AuBGeS4 (space group I-4); HSE06; formation energy: -0.26 eV/atom
ordered Cd0.6Zn0.4Te (space group No. 160); r2SCAN; formation energy: -0.54 eV/atom
Mg2CdZnTe4 (space group C2); PBEsol; formation energy: -0.60 eV/atom
Fe3Cr5 (space group No. 65); PBEsol; formation energy: 0.08 eV/atom
TiPtGa (space group P63/mmc); HSE06; formation energy: -0.95 eV/atom
NbTaSr4Li6N8 (space group No. 5); rev-vdW-DF2 (remark: doubtful: it includes the strain energy of another functional's geometry); formation energy: -1.04 eV/atom
In4Au3AgO8 (space group No. 166); r2SCAN+D3(BJ) (remark: doubtful: it includes the strain energy of another functional's geometry); formation energy: -1.24 eV/atom
Ga3PAs2 (space group No. 71); rVV10; formation energy: 0.01 eV/atom
HgCd3S2Se2 (space group No. 166); r2SCAN (remark: doubtful: it includes the strain energy of another functional's geometry); formation energy: -0.51 eV/atom
Sn2Cd3S3Se2 (space group R3m); TPSS (remark: doubtful: it includes the strain energy of another functional's geometry); formation energy: -0.43 eV/atom
Cd5Mg2Se7 (space group R3m); HSE06 (remark: doubtful: it includes the strain energy of another functional's geometry); formation energy: -0.94 eV/atom
In3Se3S (space group No. 166); SCAN (remark: doubtful: it includes the strain energy of another functional's geometry); formation energy: -0.57 eV/atom